DFT results

Task: estimate the r2SCAN and HSE06 result for tetragonal Na2Gd2Ti3O10 (I4/mmm, No. 139) (remark: has imaginary modes).
Answer: high-frequency dielectric constant ε_∞ 4.28, refractive index n 2.07, birefringence 0.113, below-gap reflectance 0.121, α_e 25.5 Å³ per formula unit and highest infrared-active longitudinal optical mode frequency 913 1/cm

Task: estimate the r2SCAN+rVV10 and HSE06 result for orthorhombic Ag(O2)F (Cmcm, No. 63).
Answer: high-frequency dielectric constant ε_∞ 3.34, ε_ion 3.89, refractive index n 1.83, birefringence 0.168, below-gap reflectance 0.086 and α_e 5.43 Å³ per formula unit

Q: What does DFT-HSE06 give for AuSb2F12 (P-1)?
A: The high-frequency dielectric constant ε_∞ is 2.29, the refractive index n is 1.51, the birefringence is 0.074, the below-gap reflectance is 0.042 and the α_e is 15.0 Å³ per formula unit.

Q: What does r2SCAN+U and HSE06 give for rhombohedral CaMnO2 (R-3m, No. 166)?
A: The high-frequency dielectric constant ε_∞ is 3.86, the ε_ion is 14.4, the refractive index n is 1.96, the birefringence is 0.022, the below-gap reflectance is 0.106 and the α_e is 5.72 Å³ per formula unit.

Task: estimate the DFT-HSE06 result for rhombohedral Fe(H2PO4)3 (R-3c, No. 167).
Answer: high-frequency dielectric constant ε_∞ 2.28, refractive index n 1.51, birefringence 0.003, below-gap reflectance 0.041 and α_e 19.2 Å³ per formula unit

Task: estimate the DFT-r2SCAN result for rhombohedral Zn3TeO6 (R3, No. 146).
Answer: high-frequency dielectric constant ε_∞ 4.24, ε_ion 11.4, refractive index n 2.06, birefringence 0.033, below-gap reflectance 0.120 and α_e 13.3 Å³ per formula unit

Task: estimate the DFT-HSE06 result for orthorhombic Ba5Ru3O12 (Pnma, No. 62).
Answer: high-frequency dielectric constant ε_∞ 4.51, refractive index n 2.12, birefringence 0.232, below-gap reflectance 0.129 and α_e 40.9 Å³ per formula unit

Q: What does r2SCAN+U+rVV10 and HSE06 give for VBr3 (P-1)?
A: The high-frequency dielectric constant ε_∞ is 4.32, the ε_ion is 2.05, the refractive index n is 2.08, the birefringence is 0.263, the below-gap reflectance is 0.123 and the α_e is 13.8 Å³ per formula unit.